{"compound": "monoclinic AlBN₂", "space_group": "#8", "system": "biaxial ε∥ = +0.5%, (100) plane", "method": "PBEsol on HSE06 bands + SOC", "isotropic average of the electron mobility at T = 300 K [cm2/V·s]": 165.7, "average in-plane electron mobility at 300 K (strain plane) [cm2/V·s]": 176.1, "electron mobility perpendicular to the strained plane at 300 K [cm2/V·s]": 144.8}